orthorhombic Cs<sub>2</sub>ZrSe<sub>3</sub> (cesium zirconium selenide) (Cmcm); hybrid DFT (HSE06); lattice constant a 13.34 Å; lattice constant b 9.579 Å; lattice constant c 7.177 Å
TiMo<sub>2</sub>Al<sub>2</sub> intermetallic, film, in (100) orientation,, thickness ≈ 10 Å, indices referred to the ordered cell, Ge substituted for the outermost Al; hybrid DFT (HSE06); computed band gap 0.0 eV
M-type GdTaO<sub>4</sub> (010) (C2/c), 5.5 Å thick film; HSE12; electron affinity 2.2 eV
triclinic ordered YAgSTe<sub>0.5</sub>Se<sub>0.5</sub> (P1); MACE-MPA-0+D3(BJ) (machine-learned potential); formation energy -1.3 eV per atom
In3Ga2As5 (C2), (100) surface, 14.0 Å film; DFT (r2SCAN); surface energy 1.0 J/m²
monoclinic KMnCl<sub>3</sub> (potassium manganese chloride) (P2<sub>1</sub>/m), (001) slab, 8.0 Å thick film; MACE-MPA-0 (machine-learned potential) (remark: not the ground state); surface energy 0.1 J/m²
tetragonal Cs<sub>2</sub>MgH<sub>4</sub> (cesium magnesium hydride) (I4/mmm); r2SCANh; computed widest gap near the Fermi level 4.127 eV; computed gap between filled and empty levels 4.127 eV
tetragonal VPt<sub>4</sub> intermetallic (I4/m), (110) slab, 4.3 Å thick film; hybrid DFT (HSE06); computed band gap 0.0 eV